Calculated properties

VTiHfS6 in P312, trigonal
functional: rev-vdW-DF2
magnetic moment: 0.1 Bohr magnetons per atom

AgCr2S4 in Fd-3m, cubic, spins up-up-down-down
functional: HSE06
magnetic moment: 0.0 Bohr magnetons per atom

MnFe4Pt2Ni in Pm
functional: PBEsol
remark: doubtful: it relaxed to a cell whose proportions differ from the given one's by over 8%
magnetic moment: 1.8 Bohr magnetons per atom

VMgF6 in C2/m, monoclinic, +2% biaxial strain in the (100) plane, other dimensions held
functional: HISS
magnetic moment: 0.1 Bohr magnetons per atom

MnPt7 in I4/mmm, +1% uniaxial strain along [110]
functional: r2SCAN
magnetic moment: 0.7 Bohr magnetons per atom

Ni2GeO4 in Fd-3m, cubic, +3% uniaxial strain along [110]
functional: SCAN
magnetic moment: 0.6 Bohr magnetons per atom

IrCo3N in Pm-3m, cubic
functional: optB88-vdW
magnetic moment: 0.9 Bohr magnetons per atom

MnLiTl2H6 in P-3m1, trigonal, at 2 GPa
functional: HSE06
magnetic moment: 0.2 Bohr magnetons per atom